Simulation summary

When Sc substituting for Zr in Zr2IrCo [P4/mmm] (1 in 16) is calculated with hybrid DFT (HSE06) (remark: not the ground state), the density of states within about 0.4 eV of the Fermi level is 0.395 states/eV per atom, the spin polarisation near the Fermi level is 47.24 %, the net spin moment of the cell is 13.97 μB and the largest spin moment on one atom is 1.885 μB. We ran DFT (r2SCAN) on the point defect Ca$_{Ba}$ (site 2 of 2) in BaGaGe [P6$_3$/mmc] (1 in 12) and found that its density of states within about 0.4 eV of the Fermi level is 0.405 states/eV per atom. When the point defect Cd$_{In}$ in fluorite-type PtIn$_2$ (1 in 16) is calculated with hybrid DFT (HSE06), the density of states within about 0.4 eV of the Fermi level is 0.356 states/eV per atom. When the neutral point defect V$_{Sr}$ in SrLaAuIn [F-43m] (32-atom cell) is calculated with DFT (r2SCAN), the density of states within about 0.4 eV of the Fermi level is 0.683 states/eV per atom. We ran HSEsol on a neutral Ni-on-Zr antisite in Zr4NiGa [I422] (24-atom cell) and found that its density of states within about 0.4 eV of the Fermi level is 0.798 states/eV per atom. We ran DFT (r2SCAN) on Ti$_2$CrIr [P4/mmm] and found that its density of states within about 0.4 eV of the Fermi level is 0.798 states/eV per atom. When Mg$_3$Y$_3$PtGa$_2$ [P31m] is calculated with HISS, the density of states within about 0.4 eV of the Fermi level is 0.556 states/eV per atom. When the point defect W$_{Zr}$ in Zr$_2$AgSe$_4$ [I4$_1$/amd] (1 in 8) is calculated with DFT (r2SCAN) (remark: doubtful: the average over energy may be far from the value at the Fermi level itself, and can even change the other way), the density of states within about 0.4 eV of the Fermi level is 0.217 states/eV per atom.